We ran r2SCAN+rVV10 on NO adsorption on TiN(111) carrying a complete O overlayer in the positions of the next N plane (coverage 1.08 per nm², intact) (remark: an idealized termination; a bond of the surface opens) and found that its deformation energy of the substrate is 1.66 eV, its adsorbate preparation energy is 0.04 eV, its interaction energy (E_int) of the distorted fragments, adsorbate and surface is -2.74 eV, its E_ads,nl (nonlocal dispersion part of the adsorption energy) is 0.01 eV, its change in zero-point vibrational energy on adsorption is 0.04 eV and its ω_max of the adsorbate (harmonic) is 1753 cm-1.
When an O atom (neighbours Zn at 1.94 Å (which has 4 O), Zn at 1.96 Å (4 O), Zn at 1.97 Å (4 O), Zn at 2.05 Å (5 O)) in a-In–Ga–Zn–O with cation ratio In:Ga:Zn = 1:1:4 (defect-free, quenched sample 4, 1 eV broadening, energy scale calibrated to ZnO's measured peak) is calculated with r2SCAN with a full core hole (remark: such values missed their lab check; a learned potential made the glass), the O K-edge onset energy (σ = 0.25 Mb) is 531.96 eV, the centre of gravity of the oxygen K-edge X-ray absorption spectrum over 528–548 eV is 538.78 eV, the O K-edge XANES peak energy (peak 1 of 3) is 534.2 eV, the position of the 2nd of 3 oxygen K-edge absorption peaks is 539.1 eV and the hν at O K-edge XAS peak 3 of 3 is 546.0 eV.